Computed values

Q: What does DFT-LDA give for half-Heusler LiCdN [F-43m]?
A: The formation energy is -0.2 eV per atom.